DFT results

Hf3TiS2Se6 (space group C2), sheet, 1 layer by PET-OMAD-S+D3(BJ) (machine-learned potential) → cleavage energy 0.73 J/m^2
NbMo2Se6 (space group Cm, #8), free-standing 2D crystal, number of layers: 1 by r2SCAN+D3(BJ) → cleavage energy 0.50 J/m^2